With r2SCAN+rVV10, we obtain for Cs1 Se5 U1 Y1 in Cmcm a NN Se–Se separation of 2.36 Å, a minimum yttrium–selenium bond distance d_min of 2.82 Å, a minimum uranium–selenium bond distance d_min of 2.92 Å and a minimum cesium–selenium bond distance d_min of 3.65 Å.
With r2SCAN+U, we obtain for As1 Ni1 O6 Ti1 in P3̄1c a minimum arsenic–oxygen bond distance d_min of 1.83 Å, a minimum titanium–oxygen bond distance d_min of 1.96 Å and a minimum nickel–oxygen bond distance d_min of 2.08 Å.
With r²SCAN, we obtain for Al2 Sr8 Zn1 in C2/m a minimum strontium–aluminum bond distance d_min of 3.33 Å and a minimum strontium–zinc bond distance d_min of 3.45 Å.
Calculations on strontium copper oxychloride in I4/mmm with r2SCAN+U yield a minimum copper–oxygen bond distance d_min of 1.99 Å, a minimum strontium–oxygen bond distance d_min of 2.60 Å and a minimum copper–chlorine bond distance d_min of 2.86 Å.
With r2SCAN+U+rVV10, we obtain for TiIBr in Pmn21 a minimum titanium–bromine bond distance d_min of 2.72 Å and a minimum titanium–iodine bond distance d_min of 2.92 Å.
Calculations on ScCu2Si2 in I4/mmm with r²SCAN yield a NN Si–Si separation of 2.28 Å, a minimum copper–silicon bond distance d_min of 2.34 Å and a minimum scandium–silicon bond distance d_min of 2.92 Å.
With r²SCAN, we obtain for Ag3 Rh1 Sn4 Sr2 in P4̄m2 a minimum silver–tin bond distance d_min of 2.69 Å, a minimum rhodium–tin bond distance d_min of 2.69 Å and a minimum strontium–silver bond distance d_min of 3.55 Å.
With r2SCAN+rVV10, we obtain for LiScIn2Cl6 in Fm-3m a minimum scandium–chlorine bond distance d_min of 2.47 Å, a minimum lithium–chlorine bond distance d_min of 2.50 Å and a minimum indium–chlorine bond distance d_min of 3.51 Å.
Calculations on Co3 Ga4 Ir1 in I4/mmm with r²SCAN yield a minimum cobalt–gallium bond distance d_min of 2.48 Å and a minimum iridium–gallium bond distance d_min of 2.56 Å.
With r2SCAN+rVV10, we obtain for Cl12 Rb4 Sb1 Sc1 in P4/mmm a minimum antimony–chlorine bond distance d_min of 2.39 Å, a minimum scandium–chlorine bond distance d_min of 2.48 Å and a minimum rubidium–chlorine bond distance d_min of 3.36 Å.
Calculations on Y2Pd5Au in I4/mmm with r²SCAN yield a minimum palladium–gold bond distance d_min of 2.90 Å, a NN Pd–Pd separation of 2.90 Å and a minimum yttrium–palladium bond distance d_min of 2.90 Å.
Calculations on Fe13O15 in P-1 with r2SCAN+U yield a minimum iron–oxygen bond distance d_min of 1.93 Å.
Calculations on Ta2Nb3C4 in C2/m with r²SCAN yield a minimum tantalum–carbon bond distance d_min of 2.14 Å and a minimum niobium–carbon bond distance d_min of 2.16 Å.
Calculations on V7Pt in I4/mmm with r²SCAN yield a NN V–V separation of 2.53 Å and a minimum vanadium–platinum bond distance d_min of 2.62 Å.
Calculations on Fe4 Sn1 Ta1 in F4̄3m with r²SCAN yield a NN Fe–Fe separation of 2.45 Å, a minimum iron–tin bond distance d_min of 2.88 Å and a minimum tantalum–iron bond distance d_min of 2.88 Å.
Calculations on Cu1 O6 Pd1 Pu1 in P1̄ with r2SCAN+U yield a minimum plutonium–oxygen bond distance d_min of 1.93 Å, a minimum copper–oxygen bond distance d_min of 1.96 Å and a minimum palladium–oxygen bond distance d_min of 1.98 Å.
With r²SCAN, we obtain for Cu3 Ge1 S3 Se1 in Cm a minimum copper–sulfur bond distance d_min of 2.26 Å, a minimum germanium–sulfur bond distance d_min of 2.27 Å and a minimum germanium–selenium bond distance d_min of 2.38 Å.
Calculations on Nb2 Si1 Te4 in P2₁/c with r2SCAN+rVV10 yield a minimum silicon–tellurium bond distance d_min of 2.71 Å and a minimum niobium–silicon bond distance d_min of 2.76 Å.
Calculations on Ga1 Mo1 Nb1 Ti1 in P4mm with r²SCAN yield a minimum titanium–molybdenum bond distance d_min of 2.74 Å, a minimum niobium–molybdenum bond distance d_min of 2.75 Å and a minimum titanium–gallium bond distance d_min of 2.76 Å.
Calculations on Cl1 I2 O1 Os1 in C2/m with r2SCAN+rVV10 yield a minimum osmium–oxygen bond distance d_min of 1.84 Å, a minimum osmium–chlorine bond distance d_min of 2.32 Å and a minimum osmium–iodine bond distance d_min of 2.67 Å.
Calculations on Br1 Cd1 Cl4 Ga1 in C2/m with r2SCAN+rVV10 yield a minimum gallium–chlorine bond distance d_min of 2.12 Å, a minimum cadmium–chlorine bond distance d_min of 2.52 Å and a minimum cadmium–bromine bond distance d_min of 2.60 Å.
With r²SCAN, we obtain for Ba1 Br1 F5 Sn2 in P4/nmm a minimum tin–fluorine bond distance d_min of 2.18 Å, a minimum barium–fluorine bond distance d_min of 2.76 Å and a minimum tin–bromine bond distance d_min of 3.38 Å.
With r²SCAN, we obtain for Li4SrSb2 in R-3m a minimum lithium–antimony bond distance d_min of 2.73 Å and a minimum lithium–strontium bond distance d_min of 3.46 Å.
Calculations on Ge1 La6 P2 Te3 in C2/m with r2SCAN+rVV10 yield a minimum lanthanum–phosphorus bond distance d_min of 2.99 Å, a minimum lanthanum–germanium bond distance d_min of 3.04 Å and a minimum lanthanum–tellurium bond distance d_min of 3.26 Å.